Simulation summary

[r2SCAN+rVV10] IrSb2 [Pa-3], (110) surface: surface formation energy = 1.30 J m⁻²
[PBEsol] LaNiZn [P-62m, #189], (11-21) slab, alternative termination, non-spin-polarized: surface formation energy = 1.14 J m⁻²
[r2SCAN] ScH2Br [Pca21, #29], (010) slab: surface formation energy = 0.03 J m⁻²
[r2SCAN] AgAu2Al3O6 [Cmcm], (310) surface: surface formation energy = 1.06 J m⁻²